BiCLa3 (#62), (101) surface, terminated by La over Bi by r2SCAN+rVV10 -> outer atoms move out from slab middle (La) -0.06 Å
wurtzite AlN (P63mc), Li on Al's site next to Y on Al's site by HSE06 (remark: the host may rearrange around Li_Al–Y_Al(+1)) -> binding energy (positive if they attract) (Li_Al(+1) + Y_Al(0) → Li_Al–Y_Al(+1)) 0.97 eV
hafnium titanate (#88), F_{O} by r2SCAN with HSE06 band edges (remark: further charges may be stable) -> transition level above valence band (+1/0) 3.79 eV, transition level below conduction band (+1/0) 1.18 eV
zinc blende ZnSe (#216), nearest-neighbor Li_{Zn}–Li_{Zn} pair by HSE06 -> metastable transition level above valence band (0/-1) 0.55 eV, metastable transition level below conduction band (0/-1) 1.86 eV, metastable transition level above valence band (-1/-2) 0.48 eV, metastable transition level below conduction band (-1/-2) 1.94 eV